DFT results

[r²SCAN] LaY15O24 (C2), (011) surface, ending in 2 O over 4 O, from the bulk band edges: conduction band minimum below the vacuum level = 1.59 eV